Computed values

With r2SCAN+D3(BJ), we obtain for rhombohedral potassium niobate [R3m] (-3% biaxial strain parallel to (11-20)) a me* of 0.47 m_0.